Computed values

Ta(NH)I4* → TaI4* + NH* on TaN(10-11) (ε phase, N-term.)
functional: harmonic transition-state theory on RPBE//rev-vdW-DF2
log10 of the rate constant of the forward reaction in s⁻¹ at 200 °C: 1.2
log10 of the rate constant of the forward reaction in s⁻¹ at 300 °C: 3.2
log10 of the rate constant of the forward reaction in s⁻¹ at 400 °C: 4.6
log10 of the reverse reaction rate per site in s⁻¹ at unit coverages and 300 °C: 0.7

a-Al2O3 with chemisorbed Mo(NtBu)2(NMe2) (OH: 7.2 nm⁻², bound through O, formed from Mo(NtBu)2(NMe2)2 + O-H* with HNMe2 released), reaction Mo(NtBu)2(NMe2)* + H2 → MoH(NtBu)(NHtBu)(NMe2)*, surface cell area 2.22 nm²
functional: ωB97M-V//r2SCAN+rVV10
remark: not checked against measurements; one patch of a glass that a learned potential made; the precursor's own reaction is doubtful; the slab has a lower form
activation barrier relative to the adsorbed state: 1.82 eV
TS energy relative to separated reactants: 1.73 eV
ΔE_rxn (separated reactants → adsorbed products): -0.03 eV